Relaxed structures from a DFT study of CCH2CHCCCHCHC adsorbed on Ir(100)

They can include metastable forms and reference structures, such as a clean host or a free molecule. Learned potentials proposed many of the starting structures, and made any amorphous part.

A slab (C8H5Ir80), relaxed in rev-vdW-DF2 with the first 48 atoms held:
93
Lattice="10.9144 0 0 0 10.9144 0 0 0 25" pbc="T T F"
Ir 0 0 6
Ir 2.729 0 6
Ir 5.457 0 6
Ir 8.186 0 6
Ir 0 2.729 6
Ir 2.729 2.729 6
Ir 5.457 2.729 6
Ir 8.186 2.729 6
Ir 0 5.457 6
Ir 2.729 5.457 6
Ir 5.457 5.457 6
Ir 8.186 5.457 6
Ir 0 8.186 6
Ir 2.729 8.186 6
Ir 5.457 8.186 6
Ir 8.186 8.186 6
Ir 1.364 1.364 7.929
Ir 4.093 1.364 7.929
Ir 6.822 1.364 7.929
Ir 9.55 1.364 7.929
Ir 1.364 4.093 7.929
Ir 4.093 4.093 7.929
Ir 6.822 4.093 7.929
Ir 9.55 4.093 7.929
Ir 1.364 6.822 7.929
Ir 4.093 6.822 7.929
Ir 6.822 6.822 7.929
Ir 9.55 6.822 7.929
Ir 1.364 9.55 7.929
Ir 4.093 9.55 7.929
Ir 6.822 9.55 7.929
Ir 9.55 9.55 7.929
Ir 0 0 9.859
Ir 2.729 0 9.859
Ir 5.457 0 9.859
Ir 8.186 0 9.859
Ir 0 2.729 9.859
Ir 2.729 2.729 9.859
Ir 5.457 2.729 9.859
Ir 8.186 2.729 9.859
Ir 0 5.457 9.859
Ir 2.729 5.457 9.859
Ir 5.457 5.457 9.859
Ir 8.186 5.457 9.859
Ir 0 8.186 9.859
Ir 2.729 8.186 9.859
Ir 5.457 8.186 9.859
Ir 8.186 8.186 9.859
Ir 1.364 1.361 11.807
Ir 4.093 1.364 11.812
Ir 6.837 1.359 11.805
Ir 9.55 1.373 11.823
Ir 1.356 4.098 11.801
Ir 4.069 4.097 11.814
Ir 6.821 4.104 11.797
Ir 9.556 4.092 11.823
Ir 1.36 6.816 11.816
Ir 4.089 6.821 11.821
Ir 6.825 6.822 11.815
Ir 9.552 6.817 11.823
Ir 1.37 9.531 11.789
Ir 6.826 9.546 11.813
Ir 4.085 9.551 11.821
Ir 9.547 9.558 11.829
Ir 5.469 2.75 13.65
Ir 0.002 5.445 13.643
Ir 2.722 5.452 13.637
Ir 5.452 5.457 13.631
Ir 8.18 5.452 13.635
Ir 0.009 8.189 13.634
Ir 2.726 8.191 13.635
Ir 5.456 8.183 13.634
Ir 8.186 8.168 13.638
Ir 8.135 2.766 13.711
Ir 0.013 10.89 13.71
Ir 2.744 10.886 13.746
Ir 5.493 10.9 13.672
Ir 10.897 2.746 13.77
Ir 2.729 2.759 13.751
Ir 8.201 10.829 13.792
C 10.508 1.346 15.022
C 3.158 1.363 15.035
C 6.02 1.413 15.177
C 7.477 1.455 15.153
C 8.361 0.613 15.893
C 9.755 1.109 16.282
C 3.833 1.357 16.296
C 5.202 1.372 16.372
H 7.917 10.795 16.581
H 10.266 0.324 16.863
H 9.682 2.02 16.904
H 3.221 1.334 17.203
H 5.689 1.362 17.353

A slab (C8H5Ir80), relaxed in rev-vdW-DF2 with the first 48 atoms held:
93
Lattice="10.9144 0 0 0 10.9144 0 0 0 25" pbc="T T F"
Ir 0 0 6
Ir 2.729 0 6
Ir 5.457 0 6
Ir 8.186 0 6
Ir 0 2.729 6
Ir 2.729 2.729 6
Ir 5.457 2.729 6
Ir 8.186 2.729 6
Ir 0 5.457 6
Ir 2.729 5.457 6
Ir 5.457 5.457 6
Ir 8.186 5.457 6
Ir 0 8.186 6
Ir 2.729 8.186 6
Ir 5.457 8.186 6
Ir 8.186 8.186 6
Ir 1.364 1.364 7.929
Ir 4.093 1.364 7.929
Ir 6.822 1.364 7.929
Ir 9.55 1.364 7.929
Ir 1.364 4.093 7.929
Ir 4.093 4.093 7.929
Ir 6.822 4.093 7.929
Ir 9.55 4.093 7.929
Ir 1.364 6.822 7.929
Ir 4.093 6.822 7.929
Ir 6.822 6.822 7.929
Ir 9.55 6.822 7.929
Ir 1.364 9.55 7.929
Ir 4.093 9.55 7.929
Ir 6.822 9.55 7.929
Ir 9.55 9.55 7.929
Ir 0 0 9.859
Ir 2.729 0 9.859
Ir 5.457 0 9.859
Ir 8.186 0 9.859
Ir 0 2.729 9.859
Ir 2.729 2.729 9.859
Ir 5.457 2.729 9.859
Ir 8.186 2.729 9.859
Ir 0 5.457 9.859
Ir 2.729 5.457 9.859
Ir 5.457 5.457 9.859
Ir 8.186 5.457 9.859
Ir 0 8.186 9.859
Ir 2.729 8.186 9.859
Ir 5.457 8.186 9.859
Ir 8.186 8.186 9.859
Ir 1.39 1.372 11.833
Ir 4.09 1.361 11.83
Ir 6.838 1.352 11.798
Ir 9.577 1.357 11.809
Ir 1.358 4.093 11.797
Ir 4.093 4.086 11.81
Ir 6.833 4.085 11.806
Ir 9.563 4.088 11.805
Ir 1.326 6.833 11.761
Ir 4.079 6.813 11.812
Ir 6.8 6.796 11.835
Ir 9.531 6.827 11.807
Ir 6.825 9.528 11.817
Ir 9.552 9.546 11.818
Ir 1.378 9.566 11.828
Ir 4.103 9.555 11.824
Ir 10.906 0.004 13.64
Ir 0.04 2.737 13.643
Ir 8.249 2.721 13.623
Ir 8.19 5.447 13.636
Ir 10.89 5.47 13.621
Ir 8.172 8.174 13.641
Ir 10.911 8.182 13.63
Ir 8.201 10.91 13.63
Ir 5.536 0.004 13.7
Ir 5.644 2.699 13.709
Ir 5.46 5.403 13.728
Ir 2.623 5.526 13.669
Ir 2.697 8.181 13.694
Ir 2.641 0.001 13.793
Ir 5.469 8.182 13.781
Ir 2.782 2.806 13.913
C 3.525 4.439 14.925
C 4.064 8.537 15.029
C 4.236 0.589 15.157
C 4.208 2.036 15.167
C 4.714 4.341 15.702
C 5.119 2.939 15.82
C 3.35 10.674 15.9
C 3.792 9.266 16.292
H 5.003 5.094 16.441
H 5.876 2.603 16.534
H 2.657 0.246 16.596
H 2.971 8.763 16.831
H 4.677 9.313 16.953

A slab (C8H5Ir80), relaxed in rev-vdW-DF2 with the first 48 atoms held:
93
Lattice="10.9144 0 0 0 10.9144 0 0 0 25" pbc="T T F"
Ir 0 0 6
Ir 2.729 0 6
Ir 5.457 0 6
Ir 8.186 0 6
Ir 0 2.729 6
Ir 2.729 2.729 6
Ir 5.457 2.729 6
Ir 8.186 2.729 6
Ir 0 5.457 6
Ir 2.729 5.457 6
Ir 5.457 5.457 6
Ir 8.186 5.457 6
Ir 0 8.186 6
Ir 2.729 8.186 6
Ir 5.457 8.186 6
Ir 8.186 8.186 6
Ir 1.364 1.364 7.929
Ir 4.093 1.364 7.929
Ir 6.822 1.364 7.929
Ir 9.55 1.364 7.929
Ir 1.364 4.093 7.929
Ir 4.093 4.093 7.929
Ir 6.822 4.093 7.929
Ir 9.55 4.093 7.929
Ir 1.364 6.822 7.929
Ir 4.093 6.822 7.929
Ir 6.822 6.822 7.929
Ir 9.55 6.822 7.929
Ir 1.364 9.55 7.929
Ir 4.093 9.55 7.929
Ir 6.822 9.55 7.929
Ir 9.55 9.55 7.929
Ir 0 0 9.859
Ir 2.729 0 9.859
Ir 5.457 0 9.859
Ir 8.186 0 9.859
Ir 0 2.729 9.859
Ir 2.729 2.729 9.859
Ir 5.457 2.729 9.859
Ir 8.186 2.729 9.859
Ir 0 5.457 9.859
Ir 2.729 5.457 9.859
Ir 5.457 5.457 9.859
Ir 8.186 5.457 9.859
Ir 0 8.186 9.859
Ir 2.729 8.186 9.859
Ir 5.457 8.186 9.859
Ir 8.186 8.186 9.859
Ir 1.37 1.368 11.816
Ir 4.111 1.374 11.784
Ir 6.831 1.361 11.813
Ir 9.563 1.384 11.831
Ir 1.367 4.085 11.828
Ir 4.088 4.086 11.818
Ir 6.809 4.091 11.802
Ir 9.541 4.085 11.802
Ir 1.365 6.817 11.816
Ir 4.088 6.819 11.811
Ir 6.811 6.83 11.805
Ir 9.541 6.822 11.8
Ir 1.355 9.542 11.822
Ir 4.087 9.548 11.821
Ir 6.827 9.556 11.819
Ir 9.55 9.56 11.821
Ir 5.456 0.007 13.631
Ir 8.198 0.003 13.642
Ir 5.462 2.724 13.631
Ir 8.162 2.736 13.636
Ir 5.453 5.462 13.631
Ir 8.139 5.456 13.623
Ir 5.475 8.188 13.634
Ir 8.187 8.182 13.633
Ir 2.785 5.477 13.71
Ir 10.763 5.453 13.698
Ir 10.87 8.135 13.714
Ir 2.758 10.909 13.704
Ir 2.824 2.727 13.759
Ir 10.822 2.72 13.791
Ir 2.823 8.197 13.778
Ir 10.905 10.881 13.771
C 1.488 2.992 15.028
C 1.391 10.472 15.016
C 1.39 5.993 15.102
C 1.286 7.458 15.128
C 0.548 3.677 15.81
C 0.449 5.142 15.781
C 2.132 8.325 15.881
C 1.637 9.717 16.274
H 10.67 5.593 16.499
H 0.022 3.154 16.615
H 2.859 7.868 16.564
H 2.426 10.232 16.848
H 0.731 9.645 16.904

A slab (C8H5Ir80), relaxed in rev-vdW-DF2 with the first 48 atoms held:
93
Lattice="10.9144 0 0 0 10.9144 0 0 0 25" pbc="T T F"
Ir 0 0 6
Ir 2.729 0 6
Ir 5.457 0 6
Ir 8.186 0 6
Ir 0 2.729 6
Ir 2.729 2.729 6
Ir 5.457 2.729 6
Ir 8.186 2.729 6
Ir 0 5.457 6
Ir 2.729 5.457 6
Ir 5.457 5.457 6
Ir 8.186 5.457 6
Ir 0 8.186 6
Ir 2.729 8.186 6
Ir 5.457 8.186 6
Ir 8.186 8.186 6
Ir 1.364 1.364 7.929
Ir 4.093 1.364 7.929
Ir 6.822 1.364 7.929
Ir 9.55 1.364 7.929
Ir 1.364 4.093 7.929
Ir 4.093 4.093 7.929
Ir 6.822 4.093 7.929
Ir 9.55 4.093 7.929
Ir 1.364 6.822 7.929
Ir 4.093 6.822 7.929
Ir 6.822 6.822 7.929
Ir 9.55 6.822 7.929
Ir 1.364 9.55 7.929
Ir 4.093 9.55 7.929
Ir 6.822 9.55 7.929
Ir 9.55 9.55 7.929
Ir 0 0 9.859
Ir 2.729 0 9.859
Ir 5.457 0 9.859
Ir 8.186 0 9.859
Ir 0 2.729 9.859
Ir 2.729 2.729 9.859
Ir 5.457 2.729 9.859
Ir 8.186 2.729 9.859
Ir 0 5.457 9.859
Ir 2.729 5.457 9.859
Ir 5.457 5.457 9.859
Ir 8.186 5.457 9.859
Ir 0 8.186 9.859
Ir 2.729 8.186 9.859
Ir 5.457 8.186 9.859
Ir 8.186 8.186 9.859
Ir 1.367 1.363 11.806
Ir 4.112 1.37 11.789
Ir 6.827 1.36 11.816
Ir 9.545 1.356 11.801
Ir 1.364 4.093 11.812
Ir 4.092 4.085 11.821
Ir 6.822 4.089 11.821
Ir 9.546 4.069 11.814
Ir 1.37 6.836 11.805
Ir 4.097 6.826 11.813
Ir 6.821 6.825 11.815
Ir 9.539 6.821 11.797
Ir 1.355 9.55 11.823
Ir 4.085 9.547 11.829
Ir 6.826 9.552 11.823
Ir 9.55 9.556 11.823
Ir 5.453 0.009 13.634
Ir 8.197 0.002 13.643
Ir 5.452 2.726 13.635
Ir 8.191 2.721 13.637
Ir 5.46 5.456 13.634
Ir 8.186 5.452 13.631
Ir 10.893 5.468 13.65
Ir 5.475 8.186 13.638
Ir 8.191 8.179 13.635
Ir 2.752 0.012 13.71
Ir 2.756 2.744 13.746
Ir 2.743 5.492 13.672
Ir 10.877 8.134 13.71
Ir 10.884 2.729 13.75
Ir 2.814 8.201 13.792
Ir 10.896 10.897 13.77
C 1.365 3.157 15.035
C 1.383 10.506 15.022
C 1.315 6.019 15.176
C 1.274 7.476 15.153
C 2.117 8.36 15.893
C 1.37 3.832 16.296
C 1.62 9.753 16.282
C 1.354 5.201 16.372
H 2.849 7.916 16.58
H 0.71 9.681 16.905
H 2.405 10.266 16.863
H 1.391 3.22 17.203
H 1.361 5.688 17.354

A slab (C8H5Ir80), relaxed in rev-vdW-DF2 with the first 48 atoms held:
93
Lattice="10.9144 0 0 0 10.9144 0 0 0 25" pbc="T T F"
Ir 0 0 6
Ir 2.729 0 6
Ir 5.457 0 6
Ir 8.186 0 6
Ir 0 2.729 6
Ir 2.729 2.729 6
Ir 5.457 2.729 6
Ir 8.186 2.729 6
Ir 0 5.457 6
Ir 2.729 5.457 6
Ir 5.457 5.457 6
Ir 8.186 5.457 6
Ir 0 8.186 6
Ir 2.729 8.186 6
Ir 5.457 8.186 6
Ir 8.186 8.186 6
Ir 1.364 1.364 7.929
Ir 4.093 1.364 7.929
Ir 6.822 1.364 7.929
Ir 9.55 1.364 7.929
Ir 1.364 4.093 7.929
Ir 4.093 4.093 7.929
Ir 6.822 4.093 7.929
Ir 9.55 4.093 7.929
Ir 1.364 6.822 7.929
Ir 4.093 6.822 7.929
Ir 6.822 6.822 7.929
Ir 9.55 6.822 7.929
Ir 1.364 9.55 7.929
Ir 4.093 9.55 7.929
Ir 6.822 9.55 7.929
Ir 9.55 9.55 7.929
Ir 0 0 9.859
Ir 2.729 0 9.859
Ir 5.457 0 9.859
Ir 8.186 0 9.859
Ir 0 2.729 9.859
Ir 2.729 2.729 9.859
Ir 5.457 2.729 9.859
Ir 8.186 2.729 9.859
Ir 0 5.457 9.859
Ir 2.729 5.457 9.859
Ir 5.457 5.457 9.859
Ir 8.186 5.457 9.859
Ir 0 8.186 9.859
Ir 2.729 8.186 9.859
Ir 5.457 8.186 9.859
Ir 8.186 8.186 9.859
Ir 4.084 1.349 11.798
Ir 1.358 1.362 11.817
Ir 6.823 1.361 11.763
Ir 9.555 1.365 11.818
Ir 1.355 4.112 11.82
Ir 4.087 4.097 11.807
Ir 6.816 4.097 11.831
Ir 9.546 4.094 11.837
Ir 1.355 6.835 11.794
Ir 4.094 6.826 11.818
Ir 6.831 6.821 11.809
Ir 9.546 6.814 11.817
Ir 4.086 9.537 11.817
Ir 6.83 9.546 11.805
Ir 9.568 9.547 11.809
Ir 1.374 9.562 11.832
Ir 0 2.732 13.638
Ir 2.709 2.709 13.648
Ir 0.008 5.469 13.639
Ir 8.175 5.463 13.645
Ir 0.001 8.186 13.636
Ir 2.718 8.185 13.643
Ir 5.473 8.175 13.62
Ir 8.196 8.188 13.632
Ir 0.012 10.912 13.642
Ir 8.19 0.009 13.674
Ir 5.485 2.678 13.725
Ir 8.16 2.696 13.712
Ir 2.694 5.473 13.746
Ir 5.522 10.859 13.739
Ir 2.749 -0.001 13.764
Ir 5.467 5.443 13.754
C 6.885 1.339 14.756
C 4.073 5.048 15.044
C 4.073 0.729 15.217
C 3.993 2.186 15.19
C 5.196 0.078 15.856
C 6.439 0.943 16.174
C 3.996 4.379 16.308
H 5.092 10.008 16.317
C 3.949 3.014 16.386
H 7.207 0.326 16.665
H 6.236 1.818 16.816
H 3.95 4.997 17.21
H 3.854 2.53 17.364
